compound & space group & system & method & remark & result \\
\hline
α-quartz SiO2 & P3221 & Hf-C pair (Hf_Si–C_Si), in its lowest form at each charge & HSE06 & not checked against measurements & relaxation volume (charge 0) -6.0 Å³; slope of the formation energy with tensile biaxial strain in the (001) plane (charge 0) 16 meV/%; slope of the formation energy with tensile strain under uniaxial stress along [100] (charge 0, minimum over orientations) -41 meV/%; slope of the formation energy with tensile strain under uniaxial stress along [100] (charge 0, maximum over orientations) 80 meV/% \\
monoclinic HfO2 & - & W-Ba pair (W_Hf–Ba_Hf), charge -2, spin 1, about C1 symmetry, nucleus: Hf with 7 O at 2.06 to 2.27 Å, 3.41 Å from the atom with the most spin & PBEsol on HSE06 geometries & - & net spin on the atom (in its Voronoi cell) 0.007 electrons \\